Si3Ge:Bi (P-4m2, [Bi] = 1.9×10²⁰ cm⁻³, 1.56% of Ge sites), ordered alloy, periodic array of neutral dopants, at the undoped r2SCAN lattice, no spin-orbit coupling
functional: r2SCAN meta-GGA
remark: not checked against measurements
free-electron density normalized to the dopant density (n/N_dop): 1